First-principles data

formula & system & method & remark & gallium 2p core-level binding energy minus its mean value in the film without defects [eV] \\
\hline
amorphous 2:3:1 indium-gallium-zinc oxide & Ga atom (with a share of the trapped electrons; neighbours O at 1.87, 1.91 and 1.94 Å; nearest metal Ga at 2.39 Å; 4.64 Å from the defect) at interstitial H (charge -1; as a hydroxyl; nearest metals Ga at 2.3 Å, Zn at 2.5 Å, In at 2.6 Å, Ga at 3.1 Å and In at 3.1 Å) & HSE06 ΔSCF on r2SCAN geometries & not checked against measurements; a learned potential made the glass; metals trap two of the electrons, and in HSE06 such forms are almost never as stable as charge +1; includes a lasting rearrangement of the glass; without the cell's charged background, about 0.2 eV higher per unit of positive charge & -0.31 \\
amorphous In-Ga-Zn oxide (In:Ga:Zn = 1:4:1) & Ga atom (neighbours O at 1.84, 1.90, 1.96 and 1.96 Å; H at 1.70 Å; nearest metal Ga at 3.20 Å; 1.7 Å from the defect) at interstitial H (charge -1; as H on metal; nearest metals Ga at 1.7 Å, Ga at 1.8 Å, Ga at 2.7 Å, Ga at 2.9 Å and Zn at 3.2 Å) & LAK ΔSCF on r2SCAN geometries & not checked against measurements; a learned potential made the glass; usually not the lowest form at this charge; without the cell's charged background, about 0.2 eV higher per unit of positive charge & -0.51 \\